First-principles data

GaBi in P4/nmm, (001) surface, 9.4 Å film by SCAN -> work function 4.63 eV
(110) YInN2 surface in P4/mmm, slab thickness = 9.5 Å by DFT (LDA) -> work function 4.01 eV
(111) L12 Pt3Ni surface in Pm-3m, slab thickness = 9.0 Å by DFT (LDA) (remark: not the ground state) -> work function 5.78 eV
(110) LuScP2 surface in P4/mmm, slab thickness = 5.4 Å by AM05 (remark: doubtful) -> work function 3.88 eV